Simulation summary

## fcc nickel, AFM, alternating (111) planes
r2SCAN meta-GGA results
remark: doubtful: it includes the strain energy of another functional's geometry
ΔE relative to the ferromagnetic (FM) start: 88.70 meV per Ni atom